DFT results

[r2SCAN+rVV10//rev-vdW-DF2] SiH3* → SiH2* + H* on Ru(10-11) (remark: not checked against measurements): surface reaction energy ΔE, each adsorbate in its own cell = -0.32 eV
[BEEF-vdW on rescaled rev-vdW-DF2 geometries] W in place of one Si atom 5.1 Å below the Si-terminated C49-TiSi2(021) surface, axes a < c < b (remark: the same calculation in rev-vdW-DF2 missed its lab check on pure metals; the real surface would probably be partly covered by its own adatoms): E_sub (W replacing Si, solid W and Si as references) = 2.56 eV
[harmonic transition-state theory on RPBE//rev-vdW-DF2] reaction Ta(CH3)3Cl2* + AlH2* → Ta(CH3)3Cl* + AlH2Cl* on the Al-terminated Al3Ta(110) surface (remark: the path may rise further; only an estimate, as no saddle converged): lg(k_rev/s⁻¹) at 300 °C, site-normalised, unit coverages = -3.2
[RPBE on rescaled r2SCAN geometries] CoSi2 (Fm-3m), free-standing 3.99 nm thick (111) film, 39 atomic layers, both faces Si-terminated and cut 0.77 Å above the next Co layer: N(E_F) = 0.426 states/(eV atom)
[DFT-HSE06] gadolinium and tantalum co-doped tetragonal-phase ZrO2 (P42/nmc), at 3.12% and 3.12% of cation sites, respectively, stress-free, one quasi-random Zr30GdTaO64 cell (remark: the same calculation in r2SCAN+rVV10 missed its lab check; functionals disagree widely): direction-averaged clamped-strain static permittivity = 67.0, smallest principal value of ε_r^S (static) = 19.4, intermediate principal value of the clamped static dielectric tensor = 74.8, largest principal low-frequency dielectric constant, clamped (fixed strain) = 106.6
[r2SCAN-D4/SMD//B3LYP-D4 with 12 explicit outer waters] aqueous deprotonation reaction [VO(C2H5NO2)(OH)2(H2O)2]⁺ → [VO2(C2H4NO2)(H2O)] + H⁺ + 2 H2O, ligand, in any protonation state: glycinate (remark: the same calculation in ωB97M-V/SMD missed its lab check; the method's mean absolute error on like measurements is 2.6 log units): pK_a at 25 °C = -0.4
[r2SCAN+rVV10//rev-vdW-DF2] surface dissociation step C2H6(ad) → 2 CH3(ad) on rhodium(211) (remark: the same calculation in rev-vdW-DF2 missed its lab check; the slab's lower magnetic state isn't used): energy barrier for the surface reaction from the adsorbed initial state = 1.50 eV, TS energy vs. gas-phase reactant = 0.94 eV
[DFT-PBEsol] Σ37 (750)[001] symmetric tilt grain boundary in bcc Mo (remark: not checked against measurements): work of separation = 5.02 J/m2
[ωB97M-V//r2SCAN+rVV10] amorphous HfO2 with 6.7 OH per nm², bis(ethylcyclopentadienyl)ruthenium adsorbed on a full inhibitor layer of (dimethylamino)trimethylsilane (bound by SiMe3(NMe2) + H* → SiC3H9* + C2H7N; 2.5 per nm²), 1.19 nm² cell (remark: not checked against measurements; one patch of a glass that a learned potential made): E_ads of the molecule (negative = bound) = -1.04 eV
[PBEsol on r2SCAN geometries] InN (indium nitride) (P6_3mc), I_1 stacking fault on (0001): −eΔφ across the fault, going toward the cation face (φ = electrostatic potential) = -0.085 eV
[transition-state theory on HSE06-D3(BJ)//r2SCAN+rVV10] methylated amorphous SiO2 as a model for SiOCH, with 2.8 Si–CH3 nm⁻² and 1.4 OH nm⁻², reaction O-H* + RuCpEt(CO)2 → O-RuEt(CO)2* + CpH (RuCpEt(CO)2 = dicarbonyl(cyclopentadienyl)(ethyl)ruthenium) at a full inhibitor layer of bis(dimethylamino)dimethylsilane (bound by SiMe2(NMe2)2 + H* → SiC4H12N* + C2H7N; 0.7 per nm²), 1.45 nm² cell, gas at 10 Pa (remark: not checked against measurements; one patch of a glass that a learned potential made; the slab may have a lower form; with estimated vibrations): log10 of the net turnover frequency in s⁻¹ at 150 °C, neglecting competing reactions = -16.6, log10 of the net turnover frequency in s⁻¹ at 250 °C, neglecting competing reactions = -12.9, log10 of the net turnover frequency in s⁻¹ at 350 °C, neglecting competing reactions = -10.8
[DD-PBE0 on HSE06 geometries] c-silicon, iron in an interstitial position (Fe_i), charge +1, spin 3/2, about C3v symmetry, nucleus: Si with 4 Si at 2.33 to 2.39 Å and 1 Fe at 2.47 Å, 2.47 Å from the atom with the most spin (remark: the isotropic part lacks core polarization): ²⁹Si isotropic hf coupling (A_xx + A_yy + A_zz)/3 = 4.31 MHz, anisotropic part b of the silicon-29 hyperfine interaction (where A∥ = a + 2b) = 1.10 MHz